DFT results

Compound & Case & Functional & Remark & Core-level Ir 4f7/2 binding energy (from the Fermi level, calibrated to one measured line) [eV] & Core-level Ir 4f7/2 binding-energy shift (relative to the substrate's own line) [eV] \\
\hline
clean Ir(111) surface & surface Ir atom (bonded to 9 Ir, and to Ru of the adsorbate; 0.1 Å above the adsorbate-free surface's top heavy atom; one of 3 alike) beside the adsorbed product of the step RuCp2 → Ru(C5H5)* + C5H5*, surface coverage 0.98 nm⁻² & RPBE ΔSCF on r²SCAN+rVV10 geometries & its lab check passed, but had no case like this; the product may have lower forms & 60.52 & -0.29 \\